Calculations on the Mo-Cr-Mn compound MoCrMn (space group Imma) with r²SCAN yield a density of states at the Fermi level of 1.04 per eV per atom. Calculations on the Sr-Ag-Bi compound SrAg3Bi2 (space group C2/m) with r2SCAN+rVV10 yield a number of 4d electrons per silver atom in filled states of 9.9, a band center ε_4d − EF of occupied Ag states of -4.98 eV, a number of 6s electrons per bismuth atom in filled states of 1.9, a band center ε_6s − EF of occupied Bi states of -11.23 eV, a number of 6p electrons per bismuth atom in filled states of 4.1 and a band center ε_6p − EF of occupied Bi states of -2.77 eV. Calculations on C16H19FO (space group P21) with r2SCAN+rVV10 yield a volume per atom of 8.2 A^3/atom. With r2SCAN+rVV10, we obtain for Ag1 Br2 Cl1 Cs4 (space group P2/m) a calculated minimum direct energy gap of 2.43 eV.